{"compound": "PbZn3SSe3", "space_group": "#156", "method": "HSE06", "remark": "without LO-TO splitting", "highest zone-center phonon [cm-1]": 279}
{"compound": "indium gallium aluminum nitride InGaAl2N4", "space_group": "#121", "system": "+2.4% isotropic strain within the (001) plane", "method": "r2SCAN", "remark": "without LO-TO splitting", "highest zone-center phonon [cm-1]": 664}
{"compound": "zinc mercury telluride ZnHg6Te7", "space_group": "#160", "method": "PET-OMAD-S (machine-learned potential)", "remark": "without LO-TO splitting", "highest zone-center phonon [cm-1]": 179}
{"compound": "Sn3PtS6Se2", "space_group": "#156", "system": "uniaxial strain ε = -2.4% along [11-20]", "method": "PET-OMat-S+D3(BJ) (machine-learned potential)", "remark": "without LO-TO splitting", "highest zone-center phonon [cm-1]": 356}
{"compound": "InAl3P2Sb2", "space_group": "P3m1", "method": "HSE06", "remark": "without LO-TO splitting", "highest zone-center phonon [cm-1]": 433}
{"compound": "ScSnSbTe4", "space_group": "#160", "system": "uniaxial strain ε = +2% along [0001]", "method": "rVV10", "remark": "without LO-TO splitting", "highest zone-center phonon [cm-1]": 214}
{"compound": "α-PbO", "space_group": "P4/nmm", "system": "-1.5% uniaxial strain along [001]", "method": "rev-vdW-DF2", "remark": "without LO-TO splitting", "highest zone-center phonon [cm-1]": 394}
{"compound": "Sc3Pt2 intermetallic", "space_group": "#164", "method": "PET-OMat-S (machine-learned potential)", "remark": "without LO-TO splitting", "highest zone-center phonon [cm-1]": 244}
{"compound": "BaSb2As2O11", "space_group": "#166", "method": "r2SCAN", "remark": "without LO-TO splitting", "highest zone-center phonon [cm-1]": 1061}
{"compound": "silver lead bromide Ag2PbBr4", "space_group": "#12", "method": "PBEsol", "remark": "doubtful: the cell may not be fully relaxed; without LO-TO splitting", "highest zone-center phonon [cm-1]": 163}
{"compound": "Rb2K3AgO2Te", "space_group": "#25", "system": "+3% isotropic strain within the (100) plane", "method": "PBEsol", "remark": "without LO-TO splitting", "highest zone-center phonon [cm-1]": 510}
{"compound": "V2C", "space_group": "P-31m", "method": "PET-OMat-S (machine-learned potential)", "remark": "without LO-TO splitting", "highest zone-center phonon [cm-1]": 697}
{"compound": "PdAl2 intermetallic", "space_group": "#225", "system": "+2.4% isotropic strain within the (001) plane", "method": "PBEsol", "remark": "without LO-TO splitting", "highest zone-center phonon [cm-1]": 305}
{"compound": "sodium scandium bismuth oxide NaSc2BiO6", "space_group": "#146", "system": "8 GPa", "method": "r2SCAN", "remark": "without LO-TO splitting", "highest zone-center phonon [cm-1]": 691}
{"compound": "SrAgIn intermetallic", "space_group": "#44", "system": "-1.5% isotropic strain within the (001) plane", "method": "r2SCAN", "remark": "without LO-TO splitting", "highest zone-center phonon [cm-1]": 140}
{"compound": "sodium cadmium iodide NaCdI3", "space_group": "#12", "method": "r2SCAN+D3(BJ)", "remark": "without LO-TO splitting", "highest zone-center phonon [cm-1]": 162}
{"compound": "Ga3AlAs2Sb2", "space_group": "#160", "system": "[1-100] axis strained by +2%, remaining dimensions unchanged", "method": "r2SCAN", "remark": "without LO-TO splitting", "highest zone-center phonon [cm-1]": 355}
{"compound": "Sc2RuPd intermetallic", "space_group": "#123", "system": "using the Sc2RuNi cell parameters", "method": "HSE06", "remark": "doubtful: differences from other cells or methods may come from unequal k-meshes, smearings or other settings; without LO-TO splitting", "highest zone-center phonon [cm-1]": 360}
{"compound": "In2Ga3P3As2", "space_group": "#160", "system": "+1.5% isotropic strain within the (11-20) plane", "method": "PBEsol", "remark": "without LO-TO splitting", "highest zone-center phonon [cm-1]": 349}
{"compound": "lanthanum aluminum oxide La3AlO", "space_group": "#221", "method": "MACE-MPA-0 (machine-learned potential)", "remark": "without LO-TO splitting", "highest zone-center phonon [cm-1]": 270}
{"compound": "scandium gallium aluminum nitride ScGaAl2N4", "space_group": "#99", "method": "PET-MAD-S 1.6 (machine-learned potential)", "remark": "without LO-TO splitting", "highest zone-center phonon [cm-1]": 778}
{"compound": "CdHg3Zn4S8", "space_group": "P3m1", "method": "PET-OMat-S+D3(BJ) (machine-learned potential)", "remark": "without LO-TO splitting", "highest zone-center phonon [cm-1]": 334}
{"compound": "cesium rubidium potassium fluoride Cs2RbKF4", "space_group": "#10", "system": "using the Cs2RbTlF4 cell parameters", "method": "PET-MAD-S 1.6+D3(BJ) (machine-learned potential)", "remark": "without LO-TO splitting", "highest zone-center phonon [cm-1]": 240}
{"compound": "Ta3Cr5 intermetallic", "space_group": "#123", "method": "HSE06", "remark": "without LO-TO splitting", "highest zone-center phonon [cm-1]": 377}
{"compound": "Heusler TaCo2Al", "method": "PBEsol", "remark": "without LO-TO splitting", "highest zone-center phonon [cm-1]": 322}
{"compound": "Sc3NiCu2", "space_group": "Cmmm", "system": "at 6 GPa", "method": "CHGNet 0.3.0 (machine-learned potential)", "remark": "without LO-TO splitting", "highest zone-center phonon [cm-1]": 203}
{"compound": "Cu3Sn intermetallic", "space_group": "#194", "method": "HSE06", "remark": "without LO-TO splitting", "highest zone-center phonon [cm-1]": 204}
{"compound": "Sn2STeSe2", "space_group": "#8", "method": "r2SCAN+D3(BJ)", "remark": "without LO-TO splitting", "highest zone-center phonon [cm-1]": 349}
{"compound": "CoN", "space_group": "F-43m", "method": "r2SCAN", "remark": "without LO-TO splitting", "highest zone-center phonon [cm-1]": 643}
{"compound": "WVSiGe3", "space_group": "#38", "method": "PET-OMAD-S (machine-learned potential)", "remark": "without LO-TO splitting", "highest zone-center phonon [cm-1]": 315}
{"compound": "Hg4CdSe2Te3", "space_group": "#44", "system": "+1% isotropic strain within the (010) plane", "method": "r2SCAN", "remark": "without LO-TO splitting", "highest zone-center phonon [cm-1]": 164}
{"compound": "VWP2", "space_group": "P-3m1", "method": "r2SCAN", "remark": "without LO-TO splitting", "highest zone-center phonon [cm-1]": 451}